Compound; Space group; Theory; Volume [Å³ per atom]
ZrSn3Se8; P2/m, monoclinic; HSE06+D3; 26.6
In4AlAsSb4; Imm2, orthorhombic; r2SCAN; 32.6
BaGeAs; P-6m2, hexagonal; MACE-MPA-0 (machine-learned potential); 28.9
Ag5Al; Cmmm, orthorhombic; r2SCAN; 16.9
ordered Mo0.5W2.5Si; P-4m2, tetragonal; PBEsol; 14.6
SrAgZn2In; Imm2; SevenNet-0 (machine-learned potential); 23.6
Ti2Ge; P4/nmm, tetragonal; r2SCAN; 16.2
Zr2MoO6; C2/m, monoclinic; MACE-MPA-0+D3(BJ) (machine-learned potential); 11.7
Cs2K2NiO4; Cm, monoclinic; PET-OMat-S (machine-learned potential); 22.9
Mn3FeAl2B4; Cm, monoclinic; PBEsol; 9.0
W2Al5; P4/mbm; EAM (force field); 19.0
Si8C2Sn3Ge3; C2, monoclinic; PET-OMAD-S (machine-learned potential); 19.6